α-cristobalite SiO2(101) surface with 4.9 single silanol groups per nm², band of the O-C stretch of CH3 bonded to O (the higher in wavenumber of 2 such; one mode per cell) at the reacting site after the step O-Hf(OMe)3* → O-HfH(OMe)2* + H2C=O (earlier: Hf(OMe)4 monomer binds at O-H and loses OMe as MeOH), 1.6 nm² supercell by r2SCAN+rVV10 (remark: not checked against measurements; the product may have lower forms) => infrared band strength per cell for out-of-plane polarisation 1.6 km/mol